First-principles data

At the EAM (force field) level, MgPb (Pmma) (+1.5% biaxial strain in the (001) plane) (remark: doubtful: it relaxed to a cell whose proportions differ from the given one's by over 8%) shows a volume of 26.1 Å^3/atom.